When an Au-on-Pd substitution (AuPd) in Mg2Pd3O8 (P63mc) (1 out of 6) is calculated with MACE-MPA-0 (machine-learned potential), the substitution energy E_sub is 1.79 eV.
When an As-on-Te substitution (AsTe) (site 2 of 6) in InSb3Te6 (R3m) (1 out of 24) is calculated with PET-OMAD-S (machine-learned potential) (remark: doubtful: it includes the strain energy of another functional's geometry), the substitution energy E_sub is 0.52 eV.
When a B-on-C substitution (BC) in ordered Ta0.5Nb0.5C (R-3m) (1 out of 14) is calculated with MACE-MPA-0 (machine-learned potential), the substitution energy E_sub is -0.27 eV.
When a Si-on-As substitution (SiAs) in InAl3AsPSb2 (Pmm2) (1 out of 4) is calculated with r2SCAN (remark: doubtful), the substitution energy E_sub is 1.93 eV.
When a substitutional As dopant (AsC) in a sheet of C (1 out of 54) is calculated with r²SCAN+D3(BJ) (remark: doubtful), the substitution energy E_sub is 4.12 eV.
We ran PET-OMat-S (machine-learned potential) on a Hg-on-In substitution (HgIn) (site 2 of 2) in In2GaSb3 (P3m1) (1 out of 8) and found that its substitution energy E_sub is 0.63 eV.
We ran PBEsol on Cd substituting for Zn in hcp Zn (P63/mmc) (1 in 36) (remark: doubtful) and found that its substitution energy E_sub is 0.63 eV.
We ran PBEsol on a Sb-on-Si substitution (SbSi) in ZnSnSi2O7 (C2) (1 out of 6) (remark: doubtful) and found that its substitution energy E_sub is 6.15 eV.
When a P-on-Ge substitution (PGe) in GeSi2 (P-3m1) (biaxially strained by +1% in the (0001) plane ({111} in cubic notation), substituted fraction 1/8) is calculated with SevenNet-0 (machine-learned potential), the substitution energy E_sub is -0.08 eV.
When Sn substituting for Tl in Tl (P63/mmc) (1 in 36) is calculated with PBEsol, the substitution energy E_sub is -0.01 eV.
When O substituting for F in CaCuF4 (I4/mcm) (1 in 16) is calculated with SevenNet-0 (machine-learned potential), the substitution energy E_sub is 2.68 eV.
When a Si-on-Al substitution (SiAl) (next to 6 Al, 2 Ni and 3 Pt) in PtNiAl3 (Cm) (biaxial ε_∥ = -0.5% on (11-20), doping level 1/18) is calculated with AM05 (remark: doubtful: it includes the strain energy of another functional's geometry), the substitution energy E_sub is 0.26 eV.
When Ta substituting for Sn (site 2 of 3) in SnSiC2 (P3m1) (1 in 9) is calculated with RPBE (remark: doubtful: it includes the strain energy of another functional's geometry), the substitution energy E_sub is -0.55 eV.
We ran PBE on a Mg-on-Al substitution (MgAl) (site 1 of 2) in rhombohedral Al4C3 (R-3m) (1 out of 16) (remark: doubtful: it includes the strain energy of another functional's geometry) and found that its substitution energy E_sub is 2.76 eV.
We ran PBEsol on a Zn-on-Al substitution (ZnAl) in ScAlO3 (R32) (1 out of 8) and found that its substitution energy E_sub is 5.83 eV.
We ran PET-MAD-S 1.6 (machine-learned potential) on a Hf-on-Sc substitution (HfSc) in ScOs2 (P63/mmc) (1 out of 12) and found that its substitution energy E_sub is 0.01 eV.